Calculated properties

PBEsol gives Sc2SbTe [#123] a longitudinal sound speed in the polycrystalline material of 4.646 km/s, a transverse wave speed cT in a polycrystalline solid of 2.611 km/s and an elastic Debye temperature θD of 298.2 K.
PBEsol gives Sr2Si3Ge [Pmm2] a longitudinal sound speed in the polycrystalline material of 4.586 km/s, a transverse wave speed cT in a polycrystalline solid of 2.541 km/s and an elastic Debye temperature θD of 295.8 K.
PET-MAD-S 1.6 (machine-learned potential) gives InGa4AlNP5 [#8] a longitudinal sound speed in the polycrystalline material of 6.018 km/s, a transverse wave speed cT in a polycrystalline solid of 3.460 km/s and an elastic Debye temperature θD of 425.8 K.
PBEsol predicts that OsAlO4 [#14] has a longitudinal sound speed in the polycrystalline material of 7.106 km/s, a transverse wave speed cT in a polycrystalline solid of 3.816 km/s and an elastic Debye temperature θD of 592.8 K.
PET-OMAD-S (machine-learned potential) gives Zr2MoRh [#225] a longitudinal sound speed in the polycrystalline material of 5.022 km/s, a transverse wave speed cT in a polycrystalline solid of 2.460 km/s and an elastic Debye temperature θD of 317.4 K.
PBEsol gives ZnGaAlS3O [#1] a longitudinal sound speed in the polycrystalline material of 5.346 km/s, a transverse wave speed cT in a polycrystalline solid of 2.964 km/s and an elastic Debye temperature θD of 372.3 K.
PBEsol predicts that La3YRh4 [#8] has a longitudinal sound speed in the polycrystalline material of 3.726 km/s, a transverse wave speed cT in a polycrystalline solid of 1.606 km/s and an elastic Debye temperature θD of 192.7 K.
PET-OMAD-S (machine-learned potential) predicts that Si3Ge3N8 [Cc] has a longitudinal sound speed in the polycrystalline material of 8.787 km/s, a transverse wave speed cT in a polycrystalline solid of 4.907 km/s and an elastic Debye temperature θD of 722.1 K.
PBEsol gives Ba2AlGa3Se8 [Pm] a longitudinal sound speed in the polycrystalline material of 3.286 km/s, a transverse wave speed cT in a polycrystalline solid of 1.855 km/s and an elastic Debye temperature θD of 202.2 K.
MACE-MPA-0 (machine-learned potential) gives MgLu3N [#221] a longitudinal sound speed in the polycrystalline material of 4.128 km/s, a transverse wave speed cT in a polycrystalline solid of 2.253 km/s and an elastic Debye temperature θD of 271.1 K.
MACE-MPA-0 (machine-learned potential) gives Rb2BiIO6 [#225] a longitudinal sound speed in the polycrystalline material of 4.960 km/s, a transverse wave speed cT in a polycrystalline solid of 2.837 km/s and an elastic Debye temperature θD of 372.9 K.
PBEsol predicts that Sr4SeTeS2 [#65] has a longitudinal sound speed in the polycrystalline material of 4.412 km/s, a transverse wave speed cT in a polycrystalline solid of 2.590 km/s and an elastic Debye temperature θD of 275.4 K.
r2SCAN gives Hf3Ag2AuZn6 [#71] a longitudinal sound speed in the polycrystalline material of 3.898 km/s, a transverse wave speed cT in a polycrystalline solid of 1.801 km/s and an elastic Debye temperature θD of 238.3 K.
PBEsol gives Ta3W2Mo [#65] a longitudinal sound speed in the polycrystalline material of 4.787 km/s, a transverse wave speed cT in a polycrystalline solid of 2.407 km/s and an elastic Debye temperature θD of 315.9 K.
PBEsol gives InGa2Al2As5 [#8] a longitudinal sound speed in the polycrystalline material of 4.957 km/s, a transverse wave speed cT in a polycrystalline solid of 2.807 km/s and an elastic Debye temperature θD of 323.3 K.
PBEsol predicts that Al3P2As [#21] has a longitudinal sound speed in the polycrystalline material of 7.016 km/s, a transverse wave speed cT in a polycrystalline solid of 3.915 km/s and an elastic Debye temperature θD of 468.7 K.
r2SCAN predicts that ScPtAs [F-43m] has a longitudinal sound speed in the polycrystalline material of 4.653 km/s, a transverse wave speed cT in a polycrystalline solid of 2.345 km/s and an elastic Debye temperature θD of 292.0 K.
PBEsol predicts that Ca2Fe4B4ON [#65] has a longitudinal sound speed in the polycrystalline material of 7.637 km/s, a transverse wave speed cT in a polycrystalline solid of 3.899 km/s and an elastic Debye temperature θD of 596.8 K.
SOGGA gives TiTaMoAl [#216] a longitudinal sound speed in the polycrystalline material of 5.347 km/s, a transverse wave speed cT in a polycrystalline solid of 2.496 km/s and an elastic Debye temperature θD of 332.7 K.
HSE06 gives Hf3NbRu2Zn2 [#107] a longitudinal sound speed in the polycrystalline material of 4.683 km/s, a transverse wave speed cT in a polycrystalline solid of 2.443 km/s and an elastic Debye temperature θD of 316.4 K.
PET-OMat-S (machine-learned potential) gives RhPtAs [#216] a longitudinal sound speed in the polycrystalline material of 4.094 km/s, a transverse wave speed cT in a polycrystalline solid of 1.544 km/s and an elastic Debye temperature θD of 204.6 K.
PBEsol predicts that Rh2FeAl [#123] has a longitudinal sound speed in the polycrystalline material of 6.159 km/s, a transverse wave speed cT in a polycrystalline solid of 3.270 km/s and an elastic Debye temperature θD of 462.1 K.
PBEsol gives MoIrCuAl3 [#10] a longitudinal sound speed in the polycrystalline material of 5.215 km/s, a transverse wave speed cT in a polycrystalline solid of 2.617 km/s and an elastic Debye temperature θD of 340.6 K.
PBEsol predicts that In2Al3As3P2 [Imm2] has a longitudinal sound speed in the polycrystalline material of 5.322 km/s, a transverse wave speed cT in a polycrystalline solid of 2.930 km/s and an elastic Debye temperature θD of 337.9 K.